Simulation summary

crystal; symmetry; case; theory; result
(001) VBa2O4 surface; I4/mmm; 19.9 Å thick; LDA; computed band gap 0.00 eV
Si2CN4; Pc; Cr substituting for Si, 1 in 8; HSE06; substitutional energy 3.11 eV